Simulation summary

- beta-SiC, Cu_Si center, defect conc. 1E20/cm3, q = -1, 2 unpaired e⁻, excl. free-carrier scattering: PBEsol (partly with r2SCAN force constants) + T-matrix and Boltzmann transport (remark: the same calculation in r2SCAN missed its lab check on dopants that give free carriers; the defect's scattering is probably a little low; leaves out scattering by the defect's spin or reorientation; may not be converged in the phonon mesh; rough, as its electronic state depends on the k-points; sensitive to a small gap between the defect's levels) LTC at room temperature with a 20 nm boundary MFP 26.8 W/m·K, LTC at room temperature with a 100 nm boundary MFP 51.7 W/m·K, LTC at room temperature with a 1000 nm boundary MFP 70.5 W/m·K
- beta-Si3N4 (space group P63/m), Se_N center, N 2c site on the threefold axis, -1 charge state, free-carrier scattering neglected, directionally averaged: r2SCAN + T-matrix and Boltzmann transport (remark: this method missed its lab check on dopants that give free carriers; the defect's scattering is probably a little low; may not be converged in the phonon mesh; this method makes the pure crystal's conductivity far too high) κ_lat(300 K) at a defect concentration of 1×10¹⁷ cm⁻³ 204 W/m·K, κ_lat(300 K) at a defect concentration of 1×10¹⁸ cm⁻³ 196 W/m·K, lattice thermal conductivity at room temperature for a defect concentration of 1 × 10¹⁹ cm⁻³ 155 W/m·K, lattice heat conductivity for 1 × 10²⁰ defects per cubic centimetre at room temperature 73.9 W/m·K
- diamond cubic Si (space group Fd-3m), interstitial Al, charge +2, 1 unpaired electron, no free-carrier scattering, 1e20 defects/cm³: HSE06 (partly with r2SCAN force constants) + T-matrix and Boltzmann transport (remark: the same calculation in r2SCAN missed its lab check on dopants that give free carriers; leaves out scattering by the defect's spin or reorientation) LTC at room temperature with a 20 nm boundary MFP 14.0 W/m·K, LTC at room temperature with a 100 nm boundary MFP 29.2 W/m·K, LTC at room temperature with a 1000 nm boundary MFP 54.2 W/m·K
- wurtzite InN (space group P63mc), Si on In's site, charge +1, no free-carrier scattering, 1e20 defects/cm³, averaged over directions: r2SCAN + T-matrix and Boltzmann transport (remark: this method missed its lab check on dopants that give free carriers; the defect's scattering is probably a little low) LTC at room temperature with a 20 nm boundary MFP 9.45 W/m·K, LTC at room temperature with a 100 nm boundary MFP 20.0 W/m·K, LTC at room temperature with a 1000 nm boundary MFP 37.8 W/m·K
- monoclinic HfO2, As_Hf center, direction-averaged, q = +1, n_def = 1e20 cm⁻³, carrier-phonon scattering not included: r2SCAN + T-matrix and Boltzmann transport (remark: this method missed its lab check on dopants that give free carriers; the defect's scattering is probably a little low; the host's anharmonic force constants fit less well than usual) lattice thermal conductivity κ_L at room temperature including only the force-constant perturbation of the defect 11.1 W/m·K
- wurtzite AlN, As_Al center, orientation-averaged, 1E20 defects/cm3, defect charge -1 e, 1 unpaired e⁻, free-carrier scattering not included: HSE06 (partly with r2SCAN force constants) + T-matrix and Boltzmann transport (remark: the same calculation in r2SCAN missed its lab check on dopants that give free carriers; the defect's scattering is probably a little low; leaves out scattering by the defect's spin or reorientation; from a small supercell, whose images affect the defect strongly) LTC at room temperature with a 20 nm boundary MFP 25.6 W/m·K, LTC at room temperature with a 100 nm boundary MFP 46.3 W/m·K, LTC at room temperature with a 1000 nm boundary MFP 65.5 W/m·K
- monoclinic Ga2O3, Fe_Ga center, Ga octahedral site, q=+1, 2 unpaired spins, no phonon scattering by free carriers, 1E20 cm-3, average over directions: r2SCAN + T-matrix and Boltzmann transport (remark: this method missed its lab check on dopants that give free carriers; the defect's scattering is probably a little low; leaves out scattering by the defect's spin or reorientation; the change in the bonds probably reaches beyond the atoms calculated) lattice thermal conductivity κ_L at room temperature including only the force-constant perturbation of the defect 17.8 W/m·K
- zinc-blende ZnTe, Ge_Te center, q = -2, no scattering by free electrons or holes: r2SCAN + T-matrix and Boltzmann transport (remark: this method missed its lab check on dopants that give free carriers; the defect's scattering is probably a little low; the change in the bonds probably reaches beyond the atoms calculated) κ_lat(300 K) at a defect concentration of 1×10¹⁷ cm⁻³ 18.1 W/m·K, κ_lat(300 K) at a defect concentration of 1×10¹⁸ cm⁻³ 18.0 W/m·K, lattice thermal conductivity at room temperature for a defect concentration of 1 × 10¹⁹ cm⁻³ 17.7 W/m·K, lattice heat conductivity for 1 × 10²⁰ defects per cubic centimetre at room temperature 15.0 W/m·K, lattice thermal conductivity κ_L (300 K, 1e21 defects/cm³) 7.84 W/m·K
- zinc-blende AlP (space group F-43m), interstitial Zn, charge +2, no free-carrier scattering, 1e20 defects/cm³: r2SCAN + T-matrix and Boltzmann transport (remark: this method missed its lab check on dopants that give free carriers; the defect's scattering is probably a little low) lattice thermal conductivity at room temperature with defect scattering from force-constant changes only (defect mass neglected) 71.9 W/m·K
- alpha-GaN, Al_i center, net charge +1 per defect, number density 1 x 10^20/cm^3, scattering by free charge carriers excluded: HSE06 (partly with r2SCAN force constants) + T-matrix and Boltzmann transport (remark: the same calculation in r2SCAN missed its lab check on dopants that give free carriers; the defect's scattering is probably a little low; rough, as an atom is too loosely held to be harmonic) in-plane (⊥ c) lattice thermal conductivity at room temperature 87.6 W/m·K, κ_L ∥ c at room temperature 84.7 W/m·K
- rutile SnO2 (space group P42/mnm), interstitial Mg, charge +2, no free-carrier scattering, 1e20 defects/cm³, averaged over directions: PBEsol (partly with r2SCAN force constants) + T-matrix and Boltzmann transport (remark: the same calculation in r2SCAN missed its lab check on dopants that give free carriers; the defect's scattering is probably a little low) lattice thermal conductivity at room temperature with defect scattering from force-constant changes only (defect mass neglected) 26.7 W/m·K
- cubic diamond (C), Ar_i center, charge-neutral: PBEsol (partly with r2SCAN force constants) + T-matrix and Boltzmann transport (remark: the same calculation in r2SCAN missed its lab check; rough, as it's largely extrapolated to long waves; from a small supercell, whose images affect the defect strongly) lattice thermal conductivity κ_L (300 K, 1e21 defects/cm³) 206 W/m·K
- zinc-blende Ge0.5Si0.5 (space group F-43m), Cr_Ge center, ordered structure, charge state -1, 3 unpaired electrons, free-carrier scattering neglected, defect concentration 1 × 10²⁰ cm⁻³: HSE06 (partly with r2SCAN force constants) + T-matrix and Boltzmann transport (remark: the same calculation in r2SCAN missed its lab check on dopants that give free carriers; leaves out scattering by the defect's spin or reorientation; rough, as its electronic state depends on the k-points; the real, disordered material conducts heat much less well; rough, as an atom is too loosely held to be harmonic) phonon thermal conductivity at room temperature with the defect's mass mismatch but unchanged force constants 118 W/m·K, lattice thermal conductivity κ_L at room temperature including only the force-constant perturbation of the defect 23.7 W/m·K
- rhombohedral zinc indium gallium oxide (ZnInGaO4) (space group R3m), Re_In center, ordered cell, q = +1, 3 unpaired spins, no phonon-electron scattering, isotropic average: r2SCAN + T-matrix and Boltzmann transport (remark: this method missed its lab check on dopants that give free carriers; the defect's scattering is probably a little low; leaves out scattering by the defect's spin or reorientation; the real, disordered material conducts heat much less well) κ_lat(300 K) at a defect concentration of 1×10¹⁷ cm⁻³ 24.0 W/m·K, κ_lat(300 K) at a defect concentration of 1×10¹⁸ cm⁻³ 24.0 W/m·K, lattice thermal conductivity at room temperature for a defect concentration of 1 × 10¹⁹ cm⁻³ 23.8 W/m·K, lattice heat conductivity for 1 × 10²⁰ defects per cubic centimetre at room temperature 22.4 W/m·K, lattice thermal conductivity κ_L (300 K, 1e21 defects/cm³) 16.4 W/m·K
- zinc-blende InP (space group F-43m), Cu_i center, q = +1, no scattering by free electrons or holes: HSE06 (partly with r2SCAN force constants) + T-matrix and Boltzmann transport (remark: the same calculation in r2SCAN missed its lab check on dopants that give free carriers; the defect's scattering is probably a little low; rough, as it relaxed to another structure than r2SCAN's; that move may be an artifact of one k-point) κ_lat(300 K) at a defect concentration of 1×10¹⁷ cm⁻³ 70.9 W/m·K, κ_lat(300 K) at a defect concentration of 1×10¹⁸ cm⁻³ 65.6 W/m·K, lattice thermal conductivity at room temperature for a defect concentration of 1 × 10¹⁹ cm⁻³ 48.3 W/m·K, lattice heat conductivity for 1 × 10²⁰ defects per cubic centimetre at room temperature 28.1 W/m·K, lattice thermal conductivity κ_L (300 K, 1e21 defects/cm³) 14.0 W/m·K
- zinc-blende ZnSe (space group F-43m), In on Zn's site, charge +1, no free-carrier scattering, 1e20 defects/cm³: HSE06 (partly with r2SCAN force constants) + T-matrix and Boltzmann transport (remark: the same calculation in r2SCAN missed its lab check on dopants that give free carriers; the defect's scattering is probably a little low) LTC at room temperature with a 20 nm boundary MFP 3.81 W/m·K, LTC at room temperature with a 100 nm boundary MFP 7.38 W/m·K, LTC at room temperature with a 1000 nm boundary MFP 12.1 W/m·K
- zinc-blende GaAs (space group F-43m), Sn on As's site, charge +1, 2 unpaired electrons, no free-carrier scattering, 1e20 defects/cm³: r2SCAN + T-matrix and Boltzmann transport (remark: this method missed its lab check on dopants that give free carriers; the defect's scattering is probably a little low; leaves out scattering by the defect's spin or reorientation; rough, as its electronic state depends on the k-points; sensitive to a small gap between the defect's levels) LTC at room temperature with a 20 nm boundary MFP 5.37 W/m·K, LTC at room temperature with a 100 nm boundary MFP 10.2 W/m·K, LTC at room temperature with a 1000 nm boundary MFP 17.3 W/m·K
- bixbyite In2O3, Na_i center, net charge +1 per defect, number density 1 x 10^20/cm^3, scattering by free charge carriers excluded: r2SCAN + T-matrix and Boltzmann transport (remark: this method missed its lab check on dopants that give free carriers; the defect's scattering is probably a little low) LTC at room temperature with a 20 nm boundary MFP 3.51 W/m·K, LTC at room temperature with a 100 nm boundary MFP 5.81 W/m·K, LTC at room temperature with a 1000 nm boundary MFP 9.81 W/m·K
- AlSb (space group F-43m), P on Al's site, charge +1, 1 unpaired electron, no free-carrier scattering: PBEsol (partly with r2SCAN force constants) + T-matrix and Boltzmann transport (remark: the same calculation in r2SCAN missed its lab check on dopants that give free carriers; the defect's scattering is probably a little low; leaves out scattering by the defect's spin or reorientation; from a small supercell, whose images affect the defect strongly) κ_lat(300 K) at a defect concentration of 1×10¹⁷ cm⁻³ 40.7 W/m·K, κ_lat(300 K) at a defect concentration of 1×10¹⁸ cm⁻³ 40.2 W/m·K, lattice thermal conductivity at room temperature for a defect concentration of 1 × 10¹⁹ cm⁻³ 36.2 W/m·K, lattice heat conductivity for 1 × 10²⁰ defects per cubic centimetre at room temperature 22.3 W/m·K, lattice thermal conductivity κ_L (300 K, 1e21 defects/cm³) 8.40 W/m·K
- wurtzite ZnO, Au_Zn center, off-centre Au configuration, q = +1, n_def = 1 × 10^20 cm^-3, phonon–electron scattering omitted: HSE06 (partly with r2SCAN force constants) + T-matrix and Boltzmann transport (remark: the same calculation in r2SCAN missed its lab check on dopants that give free carriers; the defect's scattering is probably a little low) in-plane (⊥ c) lattice thermal conductivity at room temperature 27.0 W/m·K, κ_L ∥ c at room temperature 29.9 W/m·K
- Ge-I, Fe_i center, charge state 0, 2 unpaired spins, defect concentration 1e20 cm⁻³: r2SCAN + T-matrix and Boltzmann transport (remark: this method missed its lab check; leaves out scattering by the defect's spin or reorientation; sensitive to a small gap between the defect's levels) LTC at room temperature with a 20 nm boundary MFP 7.00 W/m·K, LTC at room temperature with a 100 nm boundary MFP 13.7 W/m·K, LTC at room temperature with a 1000 nm boundary MFP 23.8 W/m·K
- cubic GaP, Ru_Ga center, q = +1, no scattering by free electrons or holes: HSE06 (partly with r2SCAN force constants) + T-matrix and Boltzmann transport (remark: the same calculation in r2SCAN missed its lab check on dopants that give free carriers; the defect's scattering is probably a little low; from a small supercell, whose images affect the defect strongly) κ_lat(300 K) at a defect concentration of 1×10¹⁷ cm⁻³ 114 W/m·K, κ_lat(300 K) at a defect concentration of 1×10¹⁸ cm⁻³ 113 W/m·K, lattice thermal conductivity at room temperature for a defect concentration of 1 × 10¹⁹ cm⁻³ 109 W/m·K, lattice heat conductivity for 1 × 10²⁰ defects per cubic centimetre at room temperature 84.5 W/m·K, lattice thermal conductivity κ_L (300 K, 1e21 defects/cm³) 40.3 W/m·K
- GaSb-I, Na_Ga center, net charge -2, off-centre Na in the optimised geometry, akin to an interstitial with an adjacent vacancy, scattering by mobile carriers omitted: r2SCAN + T-matrix and Boltzmann transport (remark: this method missed its lab check on dopants that give free carriers; the defect's scattering is probably a little low) κ_lat(300 K) at a defect concentration of 1×10¹⁷ cm⁻³ 36.0 W/m·K, κ_lat(300 K) at a defect concentration of 1×10¹⁸ cm⁻³ 34.4 W/m·K, lattice thermal conductivity at room temperature for a defect concentration of 1 × 10¹⁹ cm⁻³ 25.5 W/m·K, lattice heat conductivity for 1 × 10²⁰ defects per cubic centimetre at room temperature 11.6 W/m·K, lattice thermal conductivity κ_L (300 K, 1e21 defects/cm³) 4.06 W/m·K
- monoclinic ZrO2 (space group P21/c), vacancy on the O sublattice, orientation-averaged, tetracoordinated oxygen site, charge-neutral, 1×10²⁶ defects/m³: HSE06 (partly with r2SCAN force constants) + T-matrix and Boltzmann transport (remark: the same calculation in r2SCAN missed its lab check; the host's anharmonic force constants fit less well than usual; a lower structure may have been missed; this charge state may not be the stable one) LTC at room temperature with a 20 nm boundary MFP 4.98 W/m·K, LTC at room temperature with a 100 nm boundary MFP 7.25 W/m·K, LTC at room temperature with a 1000 nm boundary MFP 9.43 W/m·K
- zinc-blende InAs (space group F-43m), Cd on In's site, charge -1, no free-carrier scattering: HSE06 (partly with r2SCAN force constants) + T-matrix and Boltzmann transport (remark: the same calculation in r2SCAN missed its lab check on dopants that give free carriers; the defect's scattering is probably a little low) κ_lat(300 K) at a defect concentration of 1×10¹⁷ cm⁻³ 27.3 W/m·K, κ_lat(300 K) at a defect concentration of 1×10¹⁸ cm⁻³ 27.2 W/m·K, lattice thermal conductivity at room temperature for a defect concentration of 1 × 10¹⁹ cm⁻³ 26.5 W/m·K, lattice heat conductivity for 1 × 10²⁰ defects per cubic centimetre at room temperature 22.6 W/m·K, lattice thermal conductivity κ_L (300 K, 1e21 defects/cm³) 14.3 W/m·K
- alpha-Al2O3, C_O center, charge state 0, 2 unpaired spins, isotropic average: HSE06 (partly with r2SCAN force constants) + T-matrix and Boltzmann transport (remark: the same calculation in r2SCAN missed its lab check; leaves out scattering by the defect's spin or reorientation) κ_lat(300 K) at a defect concentration of 1×10¹⁷ cm⁻³ 37.3 W/m·K, κ_lat(300 K) at a defect concentration of 1×10¹⁸ cm⁻³ 37.3 W/m·K, lattice thermal conductivity at room temperature for a defect concentration of 1 × 10¹⁹ cm⁻³ 37.1 W/m·K, lattice heat conductivity for 1 × 10²⁰ defects per cubic centimetre at room temperature 35.1 W/m·K, lattice thermal conductivity κ_L (300 K, 1e21 defects/cm³) 26.2 W/m·K